First-principles data

crystal, symmetry, case, method, result
HoNbO4, C2/c, -, DFT-r2SCAN, nearest-neighbour bond length d(Nb–O) 1.85 Å; nearest-neighbour bond length d(Ho–O) 2.30 Å
Sc4Zn5Zr, P4/mmm, -, DFT-r2SCAN, ΔEf -0.4 eV atom⁻¹
Na3PaPu2Te6, C2/m, -, r2SCAN+rVV10, modulus of the Pa atomic spin moment with SO coupling 1.09 μ_B; modulus of the Pu atomic spin moment with SO coupling 5.02 μ_B; total spin moment M_spin with spin–orbit coupling (SOC) 11.62 μB per formula unit
CuGaNiPd, I-4m2, -, DFT-r2SCAN, "unscreened Drude plasma frequency ħω_p 6.63 eV; minimum principal-axis bare plasma energy ħω_p,min 5.64 eV; lowest plasmon frequency 12.72 eV; plasmonic quality factor −ε1/ε2 at 633 nm 0.41; solar absorptivity of the opaque material 36 %; visible light transmission (VLT) through a 10 nm film 29 %"
BiPtSi, C2/m, -, DFT-r2SCAN, platinum 5d density of states at the Fermi energy per eV per platinum atom 0.14; silicon 3p density of states at the Fermi energy per eV per silicon atom 0.23; bismuth 6s density of states at the Fermi energy per eV per bismuth atom 0.033; bismuth 6p density of states at the Fermi energy per eV per bismuth atom 0.40
RaPa4O10, I4/mmm, -, DFT-HSE06, max abs(m) in Pa atomic spheres 0.64 μ_B
Mg5Sc, C2/m, -, DFT-r2SCAN, "unscreened Drude plasma frequency ħω_p 4.70 eV; minimum principal-axis bare plasma energy ħω_p,min 4.19 eV; lowest plasmon frequency 11.18 eV; plasmonic quality factor −ε1/ε2 at 633 nm 0.80; solar absorptivity of the opaque material 25 %; visible light transmission (VLT) through a 10 nm film 20 %"
Ba3Ga2In2, Immm, -, DFT-r2SCAN, ΔEf -0.5 eV atom⁻¹
C2Cr3Mo2, C2/m, -, DFT-r2SCAN, ρ 8.41 g/cc
Ba2CdNpO6, P21/c, -, r2SCAN+U, ΔEf -2.9 eV atom⁻¹
BaCo6S8, R-3, -, DFT-HSE06, calculated band gap Eg 0.8 eV
Ga4PtRh7, P-1, -, DFT-r2SCAN, Rh 4d electron count per atom (filled states) 8.3; occupied Rh 4d band center relative to the Fermi level -2.63 eV; Pt 5d electron count per atom (filled states) 8.9; occupied Pt 5d band center relative to the Fermi level -3.85 eV; Ga 4s electron count per atom (filled states) 1.0; occupied Ga 4s band center relative to the Fermi level -7.44 eV
PdRuScSn, F-43m, -, DFT-r2SCAN, magnetic moment 0.0 μB per atom
Y2Se, P-3m1, -, r2SCAN+rVV10, spectral reflectance R(λ) at 450 nm 36 %; spectral reflectance R(λ) at 550 nm 37 %; spectral reflectance R(λ) at 633 nm 33 %; spectral reflectance R(λ) at 650 nm 33 %
Ca2CuGa2, C2/m, -, DFT-r2SCAN, Cu 3d electron count per atom (filled states) 9.7; occupied Cu 3d band center relative to the Fermi level -3.08 eV; Ga 4s electron count per atom (filled states) 1.5; occupied Ga 4s band center relative to the Fermi level -6.09 eV; Ga 4p electron count per atom (filled states) 2.9; occupied Ga 4p band center relative to the Fermi level -1.83 eV
Ag3Ga, Pmmn, -, DFT-r2SCAN, Ag 4d electron count per atom (filled states) 9.8; occupied Ag 4d band center relative to the Fermi level -5.06 eV; Ga 4s electron count per atom (filled states) 1.5; occupied Ga 4s band center relative to the Fermi level -6.37 eV; Ga 4p electron count per atom (filled states) 2.6; occupied Ga 4p band center relative to the Fermi level -3.25 eV
CaIrSn3, I4mm, -, DFT-r2SCAN, width of the hyperbolic frequency range 0.00 eV; average interband ε₂ between 800 and 2500 nm 36
YCuSc4S8, R3m, -, DFT-r2SCAN, Y 4d electron count per atom (filled states) 1.8; Cu 3d electron count per atom (filled states) 9.7; VBM-referenced center of mass of the occupied Cu 3d partial DOS -0.91 eV; Sc 3d electron count per atom (filled states) 1.6; S 3p electron count per atom (filled states) 4.8; VBM-referenced center of mass of the occupied S 3p partial DOS -2.77 eV
Fr2O12Te3Ti, R-3m, -, r2SCAN+SOC, energy separation of the spin-split valence bands 0.00 meV; k-linear spin-splitting coefficient of the valence band 0.00 eV Å; CB spin splitting 0.00 meV; k-linear conduction-band spin-splitting coefficient 0.00 eV Å
F6FeTl4, P4/mnc, -, r2SCAN+U, F 2p electron count per atom (filled states) 5.6; VBM-referenced center of mass of the occupied F 2p partial DOS -4.55 eV
FeLi3O14P4V, P1, -, DFT-HSE06, max abs(m) in Fe atomic spheres 3.42 μ_B; max abs(m) in V atomic spheres 1.56 μ_B
CuIrTi2, Fm-3m, -, DFT-r2SCAN, imaginary dielectric function ε2 (interband only) at 0.5 eV 85; imaginary dielectric function ε2 (interband only) at 0.75 eV 40; imaginary dielectric function ε2 (interband only) at 1 eV 43; imaginary dielectric function ε2 (interband only) at 1.25 eV 44; imaginary dielectric function ε2 (interband only) at 1.5 eV 22; imaginary dielectric function ε2 (interband only) at 2 eV 9.7
C4Ho4Ni13, Cmmm, -, DFT-r2SCAN, holmium 5d density of states at the Fermi energy per eV per holmium atom 0.25; nickel 3d density of states at the Fermi energy per eV per nickel atom 0.51; carbon 2p density of states at the Fermi energy per eV per carbon atom 0.24
In5Ni2Y, Immm, -, DFT-r2SCAN, Y-site Vzz 6.77 ×10²¹ V/m²; quadrupole asymmetry parameter for yttrium 0.04; Ni-site Vzz 0.32 ×10²¹ V/m²; quadrupole asymmetry parameter for nickel 0.09; magnitude of the Ni quadrupole coupling constant 1.23 MHz; highest Ni NQR frequency 0.618 MHz
Re2PCl13, P21/m, -, r2SCAN+rVV10, P-site Vzz 0.68 ×10²¹ V/m²; quadrupole asymmetry parameter for phosphorus 0.86
NiP2O7, P21, -, r2SCAN+U, "B/G ratio 1.61; speed of sound (longitudinal) 6.88 km s⁻¹; transverse speed of sound 4.01 km s⁻¹; average speed of sound 4.45 km s⁻¹; Debye temperature (ΘD) 589 K; κL,min 1.6 W/m-K"
Cu2Li2PuS4, C2/m, -, DFT-r2SCAN, VBM-referenced center of mass of the occupied S 3p partial DOS -3.21 eV
Hf2Ir3Sn2, R3m, 193Ir Mössbauer effect, DFT-r2SCAN, mean isomer shift δ with respect to metallic iridium 0.02 mm/s
Pt2Sb2Sr, C2/m, -, DFT-r2SCAN, L* value 76; a* value -1; yellowness (b*) 9; C* 9
Br5CuFeRb, P1, -, r2SCAN+U+rVV10, Bader partial charge averaged over Rb sites 0.86 e; Bader partial charge averaged over Cu sites 0.82 e; Bader partial charge averaged over Fe sites 1.23 e; Bader partial charge averaged over Br sites -0.58 e
Br8NaPb2Pu, P-1, -, r2SCAN+U, Na-site Vzz -0.181 ×10²¹ V/m²; quadrupole asymmetry parameter for sodium 0.55; magnitude of the Na quadrupole coupling constant 0.454 MHz; highest Na NQR frequency 0.238 MHz; Pb-site Vzz -6.58 ×10²¹ V/m²; quadrupole asymmetry parameter for lead 0.84
MoNbSn4, I4/mcm, -, DFT-r2SCAN, nearest-neighbour bond length d(Nb–Mo) 2.81 Å; nearest-neighbour bond length d(Mo–Sn) 2.90 Å